Calculated properties

| formula | case | functional | zero-point correction to the activation barrier (from the adsorbed state) [eV] | zero-point correction to the transition-state energy (relative to the separated reactants) [eV] | zero-point correction to the reaction energy (from the separated reactants to the separated products) [eV] |
|---|---|---|---|---|---|
| β-Si3N4(0001) with 6.0 NH2 and 6.0 NH per nm² | reaction N-H* + ScCp3 → N-Sc(C5H5)2* + CpH (first ligand exchange), 1.50 nm² cell | r²SCAN+rVV10 | -0.13 | -0.14 | -0.07 |